First-principles data

crystal & symmetry & case & functional & remark & result \\
\hline
In5Ga3Te8 & I4/mmm & neutral Ga vacancy (site 2 of 2), 32-atom cell & DFT-r2SCAN & - & N(E) within ~0.4 eV of EF 0.358 states/eV per atom \\
Ca2IrPtSn4 & Amm2 & - & r2SCAN+SOC & doubtful: it includes the strain energy of another functional's geometry & ΔHf -0.7 eV atom⁻¹ \\
MgY2AlN & P4/mmm & point defect C_N, site fraction 1/8 & DFT-HSE06 & - & substitution energy 2.6 eV \\
TlCuF3 & I4/mcm & - & TM & - & N(E) within ~0.4 eV of EF 0.277 states/eV per atom \\